Simulation summary

r2SCAN+rVV10 run on Nb7B6C3 [Cmmm, No. 65] finished: Wad on Zn(0001) (r²SCAN+rVV10) = 1.77 J m⁻², r2SCAN+rVV10 wetting ratio with Zn(0001) = 1.485
r2SCAN+rVV10 run on Zr6NiGa2 [P-62m, No. 189] finished: Wad on Zn(0001) (r²SCAN+rVV10) = 2.91 J m⁻², r2SCAN+rVV10 wetting ratio with Zn(0001) = 2.444
r2SCAN+rVV10 run on Ta5Sb4 [I4/m, No. 87] finished: Wad on Zn(0001) (r²SCAN+rVV10) = 1.01 J m⁻², interface energy with Zn(0001) (r2SCAN+rVV10) = 0.60 J m⁻², r2SCAN+rVV10 wetting ratio with Zn(0001) = 0.851
r2SCAN+rVV10 run on MoAlGe [P3212], partner: Zn(0001) finished: Wad on Zn(0001) (r²SCAN+rVV10) = 2.80 J m⁻²
r2SCAN+rVV10 run on Ni2N [P4/mmm, No. 123] finished: Wad on Zn(0001) (r²SCAN+rVV10) = 1.86 J m⁻²
r2SCAN+rVV10 run on HfTi4N4 [I4/m, No. 87] finished: Wad on Zn(0001) (r²SCAN+rVV10) = 1.52 J m⁻², interface energy with Zn(0001) (r2SCAN+rVV10) = 0.94 J m⁻², r2SCAN+rVV10 wetting ratio with Zn(0001) = 1.28
r2SCAN+rVV10 run on Ta4AlC3 [P6_3/mmc, No. 194] finished: Wad on Zn(0001) (r²SCAN+rVV10) = 3.34 J m⁻²